DFT results

Crystal	System	Method	Remark	Lower end of the estimated range of log10 of the Mo(110) versus hydroxylated Si3N4 uptake-rate ratio at 250 °C	Upper limit of lg of the ratio of uptake rates, Mo(110) over hydroxylated Si3N4, at 250 °C
bare Mo(110) versus β-Si3N4(0001) with 6.0 OH and 6.0 NH per nm²	initial uptake of MoCl5 after the inhibitor aniline (100 Pa; a layer with a one-molecule gap in each cell wherever it stays), precursor at 10 Pa	transition-state theory on optB88-vdW//r²SCAN+rVV10 (no better than guessing on published processes)	r2SCAN+rVV10 missed its lab check on sticking probabilities; first steps on ideal surfaces, not a film's selectivity; the limits are for a further step that takes 1 s or no time; the slab has a lower form; this approach missed its lab check on selectivity; uptake on Mo(110) may be too high; uptake on hydroxylated Si3N4 may be too high	0.0	4.1